gas-phase reaction AlCl(NH2)2 → AlCl(NH2) + NH2 / a collision-limit estimate on r²SCAN-D4//PBE0-D3(BJ) (remark: not checked against measurements) / log10 of an upper bound on the high-pressure rate constant in s⁻¹ (200 °C): -28.1 / log10 of an upper bound on the high-pressure rate constant in s⁻¹ (300 °C): -20.0 / log10 of an upper bound on the high-pressure rate constant in s⁻¹ (400 °C): -14.4
gas-phase reaction BH(NMe2)2 → B(NMe2)2 + H / a collision-limit estimate on r²SCAN-D4//PBE0-D3(BJ) (remark: not checked against measurements) / log10 of an upper bound on the high-pressure rate constant in s⁻¹ (200 °C): -29.3 / log10 of an upper bound on the high-pressure rate constant in s⁻¹ (300 °C): -21.2 / log10 of an upper bound on the high-pressure rate constant in s⁻¹ (400 °C): -15.5
gas-phase reaction [YH3]2 → 2 YH3 / a collision-limit estimate on ωB97M(2)//PBE0-D3(BJ) (remark: not checked against measurements) / log10 of an upper bound on the high-pressure rate constant in s⁻¹ (200 °C): -11.6 / log10 of an upper bound on the high-pressure rate constant in s⁻¹ (300 °C): -6.2 / log10 of an upper bound on the high-pressure rate constant in s⁻¹ (400 °C): -2.4
gas-phase reaction SnMe3(CF3) → SnMe2(CF3) + Me / a collision-limit estimate on PBE0-D3(BJ) (remark: not checked against measurements) / log10 of an upper bound on the high-pressure rate constant in s⁻¹ (200 °C): -12.8 / log10 of an upper bound on the high-pressure rate constant in s⁻¹ (300 °C): -7.3 / log10 of an upper bound on the high-pressure rate constant in s⁻¹ (400 °C): -3.4
gas-phase reaction WF5(SH) → WF5 + SH / a collision-limit estimate on PBE0-D3(BJ) (remark: not checked against measurements) / log10 of an upper bound on the high-pressure rate constant in s⁻¹ (200 °C): -7.5 / log10 of an upper bound on the high-pressure rate constant in s⁻¹ (300 °C): -3.0 / log10 of an upper bound on the high-pressure rate constant in s⁻¹ (400 °C): 0.1
the gas-phase reaction Fe(CO)4(SMe2) → Fe(CO)3(SMe2) + CO / a collision-limit estimate on ωB97M(2)//PBE0-D3(BJ) (remark: not checked against measurements; far from the other functionals; a ground state's spin is unsure) / log10 of an upper bound on the high-pressure rate constant in s⁻¹ (200 °C): -7.0 / log10 of an upper bound on the high-pressure rate constant in s⁻¹ (300 °C): -2.3 / log10 of an upper bound on the high-pressure rate constant in s⁻¹ (400 °C): 1.0
gas-phase reaction InH2F → InHF + H / a collision-limit estimate on ωB97M-V//PBE0-D3(BJ) (remark: not checked against measurements) / log10 of an upper bound on the high-pressure rate constant in s⁻¹ (200 °C): -15.6 / log10 of an upper bound on the high-pressure rate constant in s⁻¹ (300 °C): -9.9 / log10 of an upper bound on the high-pressure rate constant in s⁻¹ (400 °C): -6.0
gas-phase reaction Ti(NCO)4 → Ti(NCO)3 + NCO / a collision-limit estimate on ωB97M-V//PBE0-D3(BJ) (remark: not checked against measurements; unsure, as CCSD(T) disagrees) / log10 of an upper bound on the high-pressure rate constant in s⁻¹ (200 °C): -22.2 / log10 of an upper bound on the high-pressure rate constant in s⁻¹ (300 °C): -14.9 / log10 of an upper bound on the high-pressure rate constant in s⁻¹ (400 °C): -9.8
the gas-phase reaction SiMe3(iBu) → SiMe3 + iBu / a collision-limit estimate on CCSD(T)//PBE0-D3(BJ) (remark: not checked against measurements) / log10 of an upper bound on the high-pressure rate constant in s⁻¹ (200 °C): -20.8 / log10 of an upper bound on the high-pressure rate constant in s⁻¹ (300 °C): -13.7 / log10 of an upper bound on the high-pressure rate constant in s⁻¹ (400 °C): -8.7
the gas-phase reaction [Ag(Me-amd)]2 → 2 Ag(Me-amd), Me-amd: N,N'-dimethylacetamidinato / a collision-limit estimate on PBE0-D3(BJ) (remark: not checked against measurements) / log10 of an upper bound on the high-pressure rate constant in s⁻¹ (200 °C): -11.8 / log10 of an upper bound on the high-pressure rate constant in s⁻¹ (300 °C): -6.1 / log10 of an upper bound on the high-pressure rate constant in s⁻¹ (400 °C): -2.0
the gas-phase reaction GaEt3(OMe2) → GaEt3 + Me2O / a collision-limit estimate on PBE0-D3(BJ) (remark: not checked against measurements) / log10 of an upper bound on the high-pressure rate constant in s⁻¹ (200 °C): 12.7
gas-phase reaction Hf(SiH3)Cl3 → Hf(SiH3)Cl2 + Cl / a collision-limit estimate on CCSD(T)//PBE0-D3(BJ) (remark: not checked against measurements) / log10 of an upper bound on the high-pressure rate constant in s⁻¹ (200 °C): -39.9 / log10 of an upper bound on the high-pressure rate constant in s⁻¹ (300 °C): -29.8 / log10 of an upper bound on the high-pressure rate constant in s⁻¹ (400 °C): -22.7
gas-phase reaction HfCl3(O2CH) → HfCl3 + O2CH / a collision-limit estimate on r²SCAN-D4//PBE0-D3(BJ) (remark: not checked against measurements) / log10 of an upper bound on the high-pressure rate constant in s⁻¹ (200 °C): -36.0 / log10 of an upper bound on the high-pressure rate constant in s⁻¹ (300 °C): -26.5 / log10 of an upper bound on the high-pressure rate constant in s⁻¹ (400 °C): -19.8
gas-phase reaction [Pb(NH2)2]2 → 2 Pb(NH2)2 / a collision-limit estimate on CCSD(T)//PBE0-D3(BJ) (remark: not checked against measurements) / log10 of an upper bound on the high-pressure rate constant in s⁻¹ (200 °C): 2.6 / log10 of an upper bound on the high-pressure rate constant in s⁻¹ (300 °C): 5.7 / log10 of an upper bound on the high-pressure rate constant in s⁻¹ (400 °C): 7.8
gas-phase reaction Cr(vtms)(CO)5 → Cr(CO)5 + SiMe3(vinyl), vtms: vinyltrimethylsilane / a collision-limit estimate on r²SCAN-D4//PBE0-D3(BJ) (remark: not checked against measurements) / log10 of an upper bound on the high-pressure rate constant in s⁻¹ (200 °C): 6.6 / log10 of an upper bound on the high-pressure rate constant in s⁻¹ (300 °C): 8.9 / log10 of an upper bound on the high-pressure rate constant in s⁻¹ (400 °C): 10.5
gas-phase reaction FeCpCl(CO)2 → FeCp(CO)2 + Cl / a collision-limit estimate on ωB97M-V//PBE0-D3(BJ) (remark: not checked against measurements) / log10 of an upper bound on the high-pressure rate constant in s⁻¹ (200 °C): -15.6 / log10 of an upper bound on the high-pressure rate constant in s⁻¹ (300 °C): -9.9 / log10 of an upper bound on the high-pressure rate constant in s⁻¹ (400 °C): -5.9